Simulation summary

## cubic CaF₂ (Fm3̄m), ε_biax = +1% in the (111) plane, all other strains zero
AM05 results
direction-averaged hole mass m_h (harmonic mean): 1.971 m₀
strain energy: 0.869 meV/atom
mean in-plane normal stress in the tension-positive convention: 1.747 GPa

## tetragonal LuYMgO₄ (I4mm)
PBE results
remark: doubtful
direction-averaged hole mass m_h (harmonic mean): 1.399 m₀

## trigonal Zn₂CdMgO₄ (P3m1), ε_[112̄0] = +2.25%, uniaxial
PBEsol results
direction-averaged hole mass m_h (harmonic mean): 0.458 m₀
strain energy: 1.817 meV/atom
uniaxial stress (tension positive): 2.063 GPa

## Sr2HfTiO6 (Fm-3m)
PBE results
remark: doubtful
direction-averaged hole mass m_h (harmonic mean): 1.251 m₀

## GaB2N2P (P3m1)
PBEsol results
direction-averaged hole mass m_h (harmonic mean): 0.371 m₀
G_H: 123.9 GPa
Young's modulus (Voigt–Reuss–Hill average): 310.3 GPa
stiffness matrix element C11: 348.5 GPa
stiffness matrix element C12: 163.7 GPa

## InGa2AlSb4 (Pmm2), -2.4% biaxial strain in the (001) plane, other dimensions held
PBEsol results
direction-averaged hole mass m_h (harmonic mean): 0.072 m₀
strain energy: 13.29 meV/atom
mean in-plane normal stress in the tension-positive convention: -3.037 GPa

## monoclinic Ge₄SSe₃ (Pm)
LDA results
direction-averaged hole mass m_h (harmonic mean): 0.680 m₀

## tetragonal SnZnO₂ (P4mm), external pressure of 1 GPa
PBE+D3(BJ) results
direction-averaged hole mass m_h (harmonic mean): 0.714 m₀

## tetragonal WTeO₆ (P4mm)
r2SCAN results
remark: doubtful
direction-averaged hole mass m_h (harmonic mean): 1.431 m₀

## monoclinic P₄O₃S₃ (C2)
PBE+D3 results
remark: doubtful
direction-averaged hole mass m_h (harmonic mean): 1.298 m₀

## orthorhombic Sr₂OBr₂ (Cmmm), in the Sr₂OCl₂ lattice
r2SCAN results
direction-averaged hole mass m_h (harmonic mean): 1.370 m₀

## monoclinic Zn₃CdO₄ (C2/m)
LDA results
remark: doubtful
direction-averaged hole mass m_h (harmonic mean): 0.740 m₀

## monoclinic BiLaLi₂S₄ (C2/m)
mBJ results
remark: doubtful
direction-averaged hole mass m_h (harmonic mean): 0.966 m₀

## monoclinic ZnPbS₂ (Cm), ε_biax = +1.5% in the (010) plane, all other strains zero
LDA results
direction-averaged hole mass m_h (harmonic mean): 0.510 m₀

## monoclinic Zn₃CdMg₂O₆ (Cm)
PBEsol results
remark: doubtful: two programs disagree under PBEsol
direction-averaged hole mass m_h (harmonic mean): 0.691 m₀

## tetragonal ScYN₂ (P4/mmm)
rSCAN results
direction-averaged hole mass m_h (harmonic mean): 0.362 m₀
G_H: 145.5 GPa
Young's modulus (Voigt–Reuss–Hill average): 347.3 GPa
stiffness matrix element C11: 385.4 GPa
stiffness matrix element C12: 80.48 GPa

## tetragonal TiMgO₃ (P4mm)
LDA results
remark: doubtful
direction-averaged hole mass m_h (harmonic mean): 1.523 m₀

## monoclinic Al₂GaN₃ (Pm)
PBE results
direction-averaged hole mass m_h (harmonic mean): 0.606 m₀

## Mo₂S₃Se, freestanding sheet, under an in-plane biaxial strain of +0.5%
GFN1-xTB (tight binding) results
direction-averaged hole mass m_h (harmonic mean): 1.259 m₀
strain energy: 0.515 meV/atom
average in-plane stress σ_2D (+ tensile, − compressive): 0.515 N/m

## monoclinic GeHf₂O₆ (C2)
PBEsol results
remark: doubtful
direction-averaged hole mass m_h (harmonic mean): 3.247 m₀

## cubic SnTi₂CaO₆ (Fm3̄m)
PBEsol results
remark: doubtful
direction-averaged hole mass m_h (harmonic mean): 0.651 m₀

## orthorhombic Pb₂SSe (Pmm2)
LDA results
direction-averaged hole mass m_h (harmonic mean): 0.118 m₀

## tetragonal BaNa₄S₂Cl₂ (P4/mmm)
PBEsol results
direction-averaged hole mass m_h (harmonic mean): 1.281 m₀
G_H: 7.41 GPa
Young's modulus (Voigt–Reuss–Hill average): 20.03 GPa
stiffness matrix element C11: 37.84 GPa
stiffness matrix element C12: 15.18 GPa

## trigonal Zn₂CdS₂Se (P3m1)
PBEsol results
direction-averaged hole mass m_h (harmonic mean): 0.274 m₀

## Hg2Zn6S7Se (P3m1), +1% biaxial strain in the (11-20) plane
PBE results
direction-averaged hole mass m_h (harmonic mean): 0.475 m₀
strain energy: 1.255 meV/atom
mean in-plane normal stress in the tension-positive convention: 1.097 GPa

## tetragonal Al₃P₂As (I4̄m2)
r2SCAN results
direction-averaged hole mass m_h (harmonic mean): 0.331 m₀

## orthorhombic Ga₂InSc₂La₂N₇ (Imm2)
r2SCAN results
direction-averaged hole mass m_h (harmonic mean): 0.787 m₀

## monoclinic MnMg₂Se₃ (C2/m), ε_biax = +2% in the (100) plane, all other strains zero
PBEsol results
direction-averaged hole mass m_h (harmonic mean): 0.507 m₀
maximum spin magnetic moment on a single atom: 4.242 μB
strain energy: 7.577 meV/atom
mean in-plane normal stress in the tension-positive convention: 2.991 GPa

## orthorhombic AlGa₃As₄ (Pmm2)
PBE results
direction-averaged hole mass m_h (harmonic mean): 0.086 m₀

## YSc4AlN6 (Cm)
r2SCAN results
direction-averaged hole mass m_h (harmonic mean): 0.372 m₀

## hexagonal AlInN₂ (P6̄m2)
r2SCAN results
direction-averaged hole mass m_h (harmonic mean): 0.603 m₀

## monoclinic InSc₇N₈ (C2/m), +0.5% (010) biaxial strain
PBE results
direction-averaged hole mass m_h (harmonic mean): 0.391 m₀
strain energy: 0.781 meV/atom
mean in-plane normal stress in the tension-positive convention: 2.153 GPa